With HSE06, we obtain for the Ag₃SbO₄(100) surface in P4₁22, no. 91 (outermost layer Ag, subsurface 2 O, from the bulk band edges) an electron affinity of 5.07 eV.
With r2SCAN+U, we obtain for the weberite-type GaNiAg₂F₇(011) surface (outermost layer Ag (out of AgNi₂Ga), subsurface 3 F, from the bulk band edges) an electron affinity of 4.41 eV.
Calculations on the SnZn₂SiP₄(101) surface in I4̄, no. 82 (outermost layer Zn, subsurface P, from the bulk band edges) with HSE06 yield an electron affinity of 3.56 eV.
Calculations on the AgYBaSe₃(001) surface in P2₁/m, no. 11 (outermost layer Se, subsurface YSe, from the bulk band edges) with HSE06 yield an electron affinity of 3.77 eV.